DFT results

* surface with H2N–Si(O)–Si–OCH3 dimers: DFT-PBE strain and crowding energy 0.91 eV per dimer, ionisation energy 4.06 eV
* CH2-bridged Si dimer with Br on the left atom and F on the right at a strain of +2%: DFT-PBE strain and crowding energy 0.46 eV per dimer, ionisation energy 5.19 eV
* +1%-strained surface of NC–Si–Si–Cl dimers: DFT-PBE strain and crowding energy 0.22 eV per dimer, ionisation energy 7.08 eV
* H–Si–Si–NH2 dimers at +1% strain: DFT-PBE strain and crowding energy 0.06 eV per dimer, ionisation energy 4.03 eV
* H3C-Si-NH-Si-OCH3 dimer configuration (strain ε = −1%): DFT-PBE strain and crowding energy 0.65 eV per dimer, ionisation energy 3.32 eV
* +2%-strained surface terminated by HO–Si–NH–Si(O)–OCH3 dimers: DFT-PBE strain and crowding energy 0.24 eV per dimer, ionisation energy 3.71 eV
* O-bridged dimer H3CO-Si-O-Si-Br (ε = +1.5%): DFT-PBE strain and crowding energy 0.06 eV per dimer
* surface made up of H2N–Si–NH–Si–Cl dimers: DFT-PBE strain and crowding energy 0.31 eV per dimer
* surface with H3C–Si(O)–Si–Cl dimers under +1% strain: DFT-PBE strain and crowding energy 0.99 eV per dimer, ionisation energy 4.82 eV
* HS–Si(O)–O–Si–H dimers at +1% strain: DFT-PBE strain and crowding energy 0.68 eV per dimer
* Cl–Si(O)(O)–Si–Br dimer at a strain of +1%: DFT-PBE strain and crowding energy 0.88 eV per dimer, ionisation energy 5.48 eV
* F–Si(NH)–NH–Si(O)–CN dimers: DFT-PBE strain and crowding energy 1.74 eV per dimer, ionisation energy 6.72 eV